V6NiGe (Pm-3) by r²SCAN (remark: doubtful: it includes the strain energy of another functional's geometry) → enthalpy of formation -0.23 eV atom⁻¹